Simulation summary

Calculations on La on Zr's site next to Sc on Zr's site in monoclinic ZrO2 (space group P21/c) (charge -1, spin 1/2, about C1 symmetry, nucleus: Zr with 7 O at 2.03 to 2.35 Å, 3.84 Å from the atom with the most spin) with DD-PBE0 on HSE06 geometries (remark: this charge is never the stable one; the isotropic part is numerically unsure by about 3 MHz; the isotropic part lacks core polarization) yield an isotropic ⁹¹Zr hyperfine coupling a of -2.25 MHz.